We ran GGA-PBE on Zr3Cr2Ga6 (Pmmn) and found that its cell volume per atom is 16.6 Å3/atom.

We ran GGA-PBE on CuPt2O3 (I4/mmm) and found that its cell volume per atom is 11.7 Å3/atom.